DFT results

bare Ru(0001), reaction MoO2(acac)2 → MoO2(acac)* + acac* (MoO2(acac)2 = bis(acetylacetonato)dioxomolybdenum), 1.57 nm² cell; r2SCAN+rVV10 (remark: an unconfirmed saddle); Bader charge of the reacting Ru atom at the transition state: 0.22 e; Bader charge of the reacting Mo atom at the transition state: 2.24 e
Cu2O(100) with 5.6 bridging OH per nm² (a model of copper's native oxide), carrying the product of O-H* + Ru(dmpd)2 → O-Ru(dmpd)* + Hdmpd, reaction Ru(dmpd)* + H2 → RuH* + Hdmpd, 1.43 nm² cell; r2SCAN+rVV10 (remark: the precursor's own reaction is doubtful; the reference surface relaxed to a lower form); Bader charge of the reacting Ru atom at the transition state: 0.79 e
disordered RuO2 layer on Ru(0001), with 3.8 OH per nm² (a model of ruthenium's native oxide), reaction Ru(EtCp)2 → C14H17Ru* + H* (by C-H scission; Ru(EtCp)2 = bis(ethylcyclopentadienyl)ruthenium) at a full inhibitor layer of bis(dimethylamino)dimethylsilane (bound by SiMe2(NMe2)2 + H* → SiC4H12N* + C2H7N; 1.9 per nm²), less one molecule per cell,, 1.57 nm² cell; r2SCAN+rVV10 (remark: an unconfirmed saddle; one patch of a glass that a learned potential made); Bader charge of the reacting Ru atom at the transition state: 1.24 e; Bader charge of the reacting O atom at the transition state: -0.94 e; Bader charge of the reacting C atom at the transition state: -0.36 e; Bader charge of the reacting H atom at the transition state: 0.46 e
a-Ta<sub>2</sub>O<sub>5</sub> (4.7 OH nm⁻²) bearing O-Ru(dmpd)* from O-H* + Ru(dmpd)2 → O-Ru(dmpd)* + Hdmpd, reaction Ru(dmpd)* + H2 → RuH* + Hdmpd, 1.27 nm² supercell; r2SCAN+rVV10 (remark: one patch of a glass that a learned potential made; the precursor's own reaction is doubtful; the reference surface relaxed to a lower form; the saddle covers only part of the step; the slab has a lower form); Bader charge of the reacting Ru atom at the transition state: 0.98 e
noncrystalline HfO<sub>2</sub> having OH at an areal density of 6.7 per nm², plus the surface species produced by Ru(dmbd)(CO)<sub>3</sub> → Ru(dmbd)(CO)<sub>2</sub>* + CO, reaction Ru(dmbd)(CO)2* + H2 → RuH(CO)2(dmbd·H)*, 1.19 nm² supercell; r2SCAN+rVV10 (remark: one patch of a glass that a learned potential made; the precursor's own reaction is doubtful); Bader charge of the reacting Ru atom at the transition state: 0.77 e; Bader charge of the reacting C atom at the transition state: -0.15 e
bare Ir(111) surface, reaction Ru(tmm)(CO)3 → Ru(tmm)(CO)2* + CO* (Ru(tmm)(CO)3 = tricarbonyl(trimethylenemethane)ruthenium) at a full inhibitor layer of (dimethylamino)trimethylsilane (bound by SiMe3(NMe2) → SiC5H14N* + ½ H2; 1.9 per nm²), 1.59 nm² supercell; r2SCAN+rVV10 (remark: the inhibitors move aside, over an unknown barrier); Bader charge of the reacting Ru atom at the transition state: 0.71 e; Bader charge of the reacting C atom at the transition state: 0.84 e